crystal & symmetry & case & functional & remark & absolute Seebeck coefficient S(T = 600 K) at doping level N = 1e+18 cm⁻³ [uV/K] & absolute Seebeck coefficient S(T = 600 K) at doping level N = 1e+19 cm⁻³ [uV/K] & absolute Seebeck coefficient S(T = 600 K) at doping level N = 1e+20 cm⁻³ [uV/K] & absolute Seebeck coefficient S(T = 600 K) at doping level N = 1e+21 cm⁻³ [uV/K] \\
\hline
AgAlSiS4 & I-4, #82 & hole transport & r2SCAN + SOC & - & 791 & 592 & 395 & 199 \\
3R-MoTe2 & R3m & holes & r2SCAN + SOC & The undoped crystal's own electrons and holes change the coefficient by 10 μV/K or more up to 10¹⁹ per cm³ at 900 K, and the second set's often at heavier doping and lower temperature too. Those values hang on the gap, and on giving electrons and holes the same relaxation time. r2SCAN usually makes a gap too narrow. HSE06 gives these bands a gap of 1.18 eV & 690 & 497 & 302 & 132 \\